Simulation summary

formula & symmetry & case & method & remark & result \\
\hline
tetragonal LaTiO$_2$Te & P4/mmm, #123 & - & DFT-r2SCAN & - & electronic DOS in a window of about ±0.2 eV centered on the Fermi energy 0.355 states/eV per atom; DOS spin polarization near E$_F$ 60.63 % \\
rhombohedral TiTaC$_2$ (titanium tantalum carbide) & R-3m, #166 & (0001) in-plane biaxial strain of +1.5% & PET-OMat-S (machine-learned potential) & - & mean atomic volume 11.0 Å^3/atom \\
Ni4GeSi3 & R3 & +1% biaxial strain in the (0001) plane & MACE-MPA-0 (machine-learned potential) & - & E$_{strained}$ − E$_{unstrained}$ 1.626 meV per atom; mean in-plane stress (negative in compression) 2.196 GPa \\
trigonal GeBiSb$_3$Te$_7$ & P3m1, #156 & - & DFT (LDA) & - & Hill shear modulus 29.20 GPa; Young's modulus E in the Hill approximation 71.67 GPa; elastic stiffness coefficient c$_{11}$ 90.69 GPa; elastic stiffness coefficient c$_{12}$ 19.98 GPa; elastic stiffness coefficient c$_{13}$ 30.00 GPa; elastic stiffness coefficient c$_{33}$ 57.85 GPa \\
Li2Mg3As2Te & P4/mmm & - & r2SCAN+D3(BJ) & - & electronic DOS in a window of about ±0.2 eV centered on the Fermi energy 0.236 states/eV per atom \\
rhombohedral ordered MnPS$_{1.5}$Se$_{1.5}$ & R3, #146 & (0001) in-plane biaxial strain of +3% & vdW-DF-cx & - & magnetic moment per atom 0.00 Bohr magnetons per atom \\
Ti3ReS8 & P-6m2, hexagonal & - & PBE+D3(BJ) & - & maximum site-projected spin moment 0.140 μB \\
α-Ti & P6$_3$/mmc, #194 & - & DFT-PBE & without LO-TO splitting & maximum zone-center phonon frequency (no LO-TO splitting) 180 cm^-1 \\
CoNiCu2 & P4mm & - & EAM (force field) & without LO-TO splitting & maximum zone-center phonon frequency (no LO-TO splitting) 301 cm^-1 \\
Mg2AsO5 & Pnnm & -3% uniaxial strain along [010], other dimensions held & DFT-PBEsol & - & nearest-neighbor distance averaged over all atoms 1.804 Å; min. As–1NN distance 1.708 Å; longest As–neighbour distance in the first coordination sphere 1.708 Å \\
monoclinic Co$_3$PdGeSi$_3$ & Pm, #6 & - & revPBE & - & electronic DOS in a window of about ±0.2 eV centered on the Fermi energy 0.446 states/eV per atom \\
tetragonal Ni$_2$Cu$_2$N (nickel copper nitride) & P4/mmm, #123 & - & SevenNet-0 (machine-learned potential) & - & mean atomic volume 10.7 Å^3/atom \\